Computed values

Ba4In2F [I4/mmm, tetragonal] by r2SCAN meta-GGA -> ΔEf -1.18 eV per atom
Cs3Nd2ScTe6 [C2/m, monoclinic] by HSE06 hybrid DFT (remark: 4f levels left out) -> calculated E_gap 1.77 eV
LiAuI4 [P21/c, monoclinic] by r2SCAN+SOC -> valence-band spin splitting 0.00 meV, valence-band spin-splitting coefficient α 0.00 eV Å, conduction-band spin splitting Δc 0.00 meV, SOC-induced spin-splitting parameter α (conduction band) 0.00 eV Å
Cu3Mn4S8 [Cm, monoclinic] by r2SCAN meta-GGA -> ρλ along the worst axis 96.3 ×10⁻¹⁶ Ω m², spin polarization of the current 100 %
C8H16Br4S2Te [P21/c, monoclinic] by HSE06 hybrid DFT -> calculated smallest valence-to-conduction band separation at the same k-point 2.64 eV, calculated fundamental gap including spin–orbit effects 2.45 eV, calculated direct band gap with SOC 2.48 eV
Zr4NiCu [I422] by r2SCAN meta-GGA -> bulk elastic modulus 118 GPa
LaNi2Al3 [Cmcm, orthorhombic] by r2SCAN meta-GGA -> 450 nm reflectance 50 %, 550 nm reflectance 54 %, 633 nm reflectance 48 %, 650 nm reflectance 48 %
RbLi7Ge8 [P63mc, hexagonal] by r2SCAN meta-GGA -> average Bader charge of Rb 0.77 e, average Bader charge of Li 0.87 e, average Bader charge of Ge -0.86 e
Bi2CuPdO6 [P21/c, monoclinic] by r2SCAN+U -> shortest Cu–O bond length 1.97 Å, shortest Pd–O bond length 2.00 Å, shortest Bi–O bond length 2.28 Å
WSe6AtCl6 [P-1] by r2SCAN+rVV10 shifted to the HSE06 gap -> calculated absorption onset relative to the band gap 0.13 eV, direct-transition absorption onset at α = 10 × 10⁴ cm⁻¹ 2.21 eV, linear absorption coefficient (direct transitions, 589 nm) 5.7 per μm, ideal PCE at 0.5 μm absorber thickness (direct transitions only) 24.7 %
Mn5SiP2 [Immm] by r2SCAN meta-GGA -> free-carrier plasma frequency 3.05 eV, root-mean-square Fermi velocity 3.09 ×10⁵ m/s, resistivity–mean free path product (ρλ) 17.6 ×10⁻¹⁶ Ω m², plasma frequency along the direction where it is lowest 2.77 eV, maximum Drude plasma frequency 3.51 eV, product of bulk resistivity and mean free path (ρ0λ) along the optimal axis 14.0 ×10⁻¹⁶ Ω m²
Sr2NiHfS5 [Cmc21, orthorhombic] by r2SCAN meta-GGA -> shortest Ni–S bond length 2.23 Å, shortest Hf–S bond length 2.49 Å, shortest Sr–S bond length 2.92 Å
Ba2Ir2Zn [Immm, orthorhombic] by r2SCAN meta-GGA -> volume 25.0 Å^3/atom
TiAuGaAl [Pmmm, orthorhombic] by r2SCAN meta-GGA -> 450 nm reflectance 46 %, 550 nm reflectance 47 %, 633 nm reflectance 50 %, 650 nm reflectance 51 %
Ca2CrNi3P4 [P-4m2, tetragonal] by r2SCAN meta-GGA -> average atomic basin volume of calcium from Bader analysis 12.2 Å3, average atomic basin volume of chromium from Bader analysis 11.8 Å3, average atomic basin volume of nickel from Bader analysis 12.7 Å3, average atomic basin volume of phosphorus from Bader analysis 18.5 Å3
ErAsO4 [I41/amd] by r2SCAN shifted to the HSE06 gap -> refractive index at 589 nm (E ⊥ c) 1.78, refractive index n in the crystallographic c direction at λ = 589 nm 1.88